Task: estimate the DFT (PBE) result for the neutral Nb vacancy in WNb [Cmmm] (32-atom supercell).
Answer: average outward movement of the atoms coordinating the defect site -0.072 Å and largest displacement of a host atom 0.104 Å

Q: What does DFT (PBEsol) give for the neutral Cl vacancy in FeAsCl [Pmn21] (24-atom supercell)?
A: The average outward movement of the atoms coordinating the defect site is 0.087 Å and the largest displacement of a host atom is 0.141 Å.

Q: What does DFT (r2SCAN) give for the neutral Mg vacancy in ordered Mg0.5Zn0.5O [I41/amd] (32-atom supercell)?
A: The average outward movement of the atoms coordinating the defect site is 0.143 Å and the largest displacement of a host atom is 0.213 Å.

Q: What does DFT (PBEsol) give for a neutral Hg vacancy in MgHgZnTe3 [P3m1] (24-atom cell)?
A: The average outward movement of the atoms coordinating the defect site is -0.301 Å and the largest displacement of a host atom is 0.331 Å.

Task: estimate the DFT (r2SCAN) result for a neutral N vacancy in w-BN [P63mc] (48-atom cell).
Answer: average outward movement of the atoms coordinating the defect site 0.024 Å and largest displacement of a host atom 0.108 Å

Task: estimate the DFT (PBEsol) result for the neutral Ni vacancy (next to 3 Au, 2 Bi, 3 In and 3 Ni) in BiInAuNi2 [P3m1] (30-atom supercell).
Answer: average outward movement of the atoms coordinating the defect site -0.036 Å and largest displacement of a host atom 0.130 Å

Task: estimate the DFT (PBEsol) result for a neutral Zn vacancy in stannite Cu2ZnGeS4 [I-42m] (32-atom cell).
Answer: average outward movement of the atoms coordinating the defect site -0.142 Å and largest displacement of a host atom 0.147 Å

Q: What does DFT (PBE) give for a neutral Al-on-P antisite (site 2 of 3) in Al4P3Sb [R3m] (32-atom cell)?
A: The average outward movement of the atoms coordinating the defect site is 0.106 Å and the largest displacement of a host atom is 0.119 Å.

Task: estimate the DFT (PBEsol) result for the neutral Hf vacancy (4-fold site) in ordered HfSn0.5Si0.5O4 [I-4m2] (24-atom supercell).
Answer: average outward movement of the atoms coordinating the defect site -0.008 Å and largest displacement of a host atom 0.261 Å

Task: estimate the DFT (PBE) result for a neutral N vacancy (site 1 of 4) in GaAlN2 [Cm] (under -3.6% of biaxial strain in the (100) plane ({0001} on the underlying hexagonal axes), 32-atom cell).
Answer: average outward movement of the atoms coordinating the defect site -0.058 Å and largest displacement of a host atom 0.149 Å

Task: estimate the DFT (PBEsol) result for a neutral Nb vacancy in Nb2CN [P-3m1] (36-atom cell).
Answer: average outward movement of the atoms coordinating the defect site 0.080 Å and largest displacement of a host atom 0.118 Å

Q: What does DFT (PBE) give for a neutral Al-on-Sb antisite in Al3As2Sb [Cm] (30-atom cell)?
A: The average outward movement of the atoms coordinating the defect site is -0.099 Å and the largest displacement of a host atom is 0.386 Å.

Task: estimate the DFT (PBEsol) result for the neutral vanadium vacancy in zircon-type VYO4 (36-atom supercell).
Answer: average outward movement of the atoms coordinating the defect site -0.452 Å and largest displacement of a host atom 1.740 Å

Task: estimate the PBE+D3(BJ) result for a neutral Mo vacancy (site 2 of 2) in WMo2VS8 [Pmm2] (24-atom cell).
Answer: average outward movement of the atoms coordinating the defect site 0.000 Å and largest displacement of a host atom 0.038 Å

Q: What does DFT (PBEsol) give for the neutral Li vacancy (2-fold site) in LiH2OBr [Cmcm] (40-atom supercell)?
A: The average outward movement of the atoms coordinating the defect site is 0.195 Å and the largest displacement of a host atom is 0.212 Å.

Task: estimate the DFT (r2SCAN) result for a neutral Cd vacancy (site 1 of 5) in MgCd5Se6 [P3m1] (48-atom cell).
Answer: average outward movement of the atoms coordinating the defect site -0.099 Å and largest displacement of a host atom 0.143 Å